At the rev-vdW-DF2 level, the saddle point for C migration into the Al/Ru-terminated (110) surface of RuAl (1.3 C atoms per nm², between the lowest-energy site up to 2.15 Å below the surface and the lowest-energy site 2.15–4.3 Å below it) shows a Δz of C from the topmost clean-surface atoms (positive outward) of -2.81 Å, a nearest C–Ru separation of 1.83 Å, a nearest C–Al separation of 1.89 Å and a net Bader charge of C of -1.15 e.